Calculated properties

Calculations on aqueous Si-N bond scission in Si(NH$_2$)$_2$(OH)-N(SiH$_3$)$_2$ (a cluster representing silicon nitride) by H$_3$PO$_4$ in the presence of H$_3$O⁺ (3 extra explicit H2O, [preassociated etchant] = 1 M, associative mechanism) with ωB97M-V/C-PCM//B3LYP-D4 (remark: this method missed its lab check; probably overstates the barrier, as another protonated group would leave first; ωB97M-V's Si-N barriers are far below those from measured etch rates) yield an effective activation Gibbs energy at 25 °C (maximum rise above the lowest preceding minimum, reactants included) of 42.8 kJ mol⁻¹ and a log10 of the Eyring rate constant per bond (s⁻¹) at 25 °C and 1 M preassociated etchant of 5.3.

Calculations on Sc-doped GaAs (F-43m, 6.25% of Ga sites substituted, 1.4×10²¹ cm⁻³) (periodically repeated neutral dopants, lattice constants fixed at the undoped r2SCAN values, no SOC) with LAK on r2SCAN geometries (remark: not checked against measurements) yield a free carriers per dopant in the host bands of 0.00.

With PBEsol on HSE06 geometries, we obtain for the F–P complex (F$_{O}$–P$_{Si}$) in zircon-type HfSiO$_4$ (charge -1, spin 1/2, about C1 symmetry, nucleus: F with 2 Hf at 2.06 to 2.21 Å and 1 O at 2.36 Å, part of the defect, 2.65 Å from the atom with the most spin) (remark: this charge is never the stable one; in a test radical the isotropic part was over 25% off the all-electron value) a ¹⁹F isotropic hfc constant of 192 MHz and a ¹⁹F dipolar hyperfine coupling T (A∥ = A$_{iso}$ + 2T) of 17.4 MHz.

With DFT (r2SCAN), we obtain for a Ga atom (bonded to 5 O; 3.40 Å from the defect) at an O vacancy holding one H (charge -1; as H on metal; the missing O was bonded to 2 In and 2 Zn; nearest metals Zn at 1.7 Å, In at 1.8 Å, Zn at 2.0 Å, In at 2.4 Å and In at 3.5 Å) in amorphous phase of In-Ga-Zn-O with 2:1:3 cation stoichiometry (remark: such values missed their lab check; a learned potential made the glass; it may ionize in a larger cell; metals trap two of the electrons, and in HSE06 such forms are almost never as stable as charge +1) a ⁷¹Ga QCC (C_Q) of 16.4 MHz and an EFG tensor asymmetry of 0.72.

With DFT (r2SCAN), we obtain for a substitutional Li impurity at the Sc site (Li$_{Sc}$) in AlSc [No. 221] (remark: not checked against measurements) a dissolution energy of Li with elemental bulk Li and Sc as reference states of 0.56 eV.

With ωB97X-D3(BJ), we obtain for the reactant complex of the gas-phase abstraction IrH(PF3)4 + CH3 → Ir(PF3)4 + CH4 (doublet) a length of the Ir–H bond that is cleaved in the reaction of 1.63 Å, a Mayer bond order (MBO) of the Ir–H bond cleaved during the reaction of 0.71, a carbon–hydrogen distance for the bond that the reaction forms of 2.63 Å and a C–H Mayer BO (bond made in the reaction) of 0.00.

With r2SCAN+rVV10, we obtain for a single Ir adatom on Pt(100) (remark: this method missed its lab check on metal adatoms; functionals disagree on its spin) an E$_b$ of the adatom relative to the free atom (negative = bound) of -6.199 eV.

Calculations on an O atom (bonded to 3 In; 2.77 Å from the defect) at an O vacancy with one H 4.3 Å away (charge -1; as H on metal; the missing O was bonded to 2 In and 1 Ga; the metals nearest to the vacant site are In at 1.8 Å, In at 2.0 Å, In at 2.2 Å, In at 2.3 Å and In at 3.8 Å) in amorphous In-Ga oxide (In:Ga = 2:1) with HSE06 on r2SCAN geometries (remark: such values missed their lab check; a learned potential made the glass; it may ionize in a larger cell; metals trap two of the electrons, and in HSE06 such forms are almost never as stable as charge +1) yield a nuclear quadrupole coupling constant C_Q of ¹⁷O of 5.37 MHz.